DFT results

r2SCAN-D4//ωB97X-D3(BJ) predicts that gaseous ZnEtF (name: ethylfluorozinc) (remark: not checked against measurements; the ion is at best metastable; a dipole-bound anion wouldn't show in this basis) has an EA (adiabatic) of 0.07 eV. DD-PBE0 predicts that fluorine substituting for oxygen in amorphous indium gallium zinc oxide (In:Ga:Zn = 1:4:1) (at an O site originally bonded to Ga at 1.91 Å, Zn at 1.92 Å, In at 2.44 Å) (remark: a learned potential made the glass; not checked against measurements; one site in one model) has a trap depth Ec − Et (-/+) of 0.04 eV.